According to DFT (r2SCAN), Sn2Al2SrLi2 (R-3m, rhombohedral) has a calculated bandgap of 0.0 eV.

At the DFT (r2SCAN) level, TiLiSi2O6 (C2/c, monoclinic) shows an incompressibility of 120 GPa.

At the DFT (r2SCAN) level, a (20-1)-oriented surface of Mo2Sm2C3 (C2/m, monoclinic) shows a γ_surf of 1.9 J/m^2.

According to r2SCAN+rVV10, stannite copper cadmium tin selenide (I-42m, tetragonal) (remark: only rough, in a semimetal) has a ratio of the second-largest to the largest principal plasma energy of 0.86.

At the DFT (r2SCAN) level, a (101)-oriented surface of Ti8ON3 (Cmmm, orthorhombic) shows a γ_surf of 2.3 J/m^2.

At the hybrid DFT (HSE06) level, HgCdSeS (R3m) shows a calculated bandgap of 0.7 eV.

At the r2SCAN+rVV10 level, Ta2SnO6 (C2/c, monoclinic) shows a calculated density of 8.31 g/cm³, a ΔE vs. competing phases of -31 meV/atom and an atomisation energy per atom of 6.93 eV atom⁻¹.

At the r2SCAN, at 300 K with vibrations level, Pt5Fe (Cmmm, orthorhombic) shows a r2SCAN volume at 300 K including vibrational effects of 15.03 A^3/atom.

According to DFT (r2SCAN), BiLuSrBaO6 (Pc, monoclinic) (gap: HSE06, wavelength: 302, thickness: 500) has a calculated Kane energy at the minimum direct band gap of 1.74 eV.

According to DFT (r2SCAN), alpha-Cr2SrO4 has a net spin moment of 0.0 μB/atom.

At the r2SCAN+rVV10 level, Al2Se (P-3m1, trigonal) shows an E_f of -0.2 eV atom⁻¹.

At the DFT (r2SCAN) level, BiCo6Y12 (Im-3, cubic) shows a calculated bandgap of 0.0 eV.